trigonal CrSi35C36 in P3m1
functional: r2SCAN
elastic shear modulus: 193 GPa
Young's modulus: 451 GPa

tetragonal ZrVSn in I4/mmm
functional: r2SCAN
elastic shear modulus: 58 GPa
Young's modulus: 147 GPa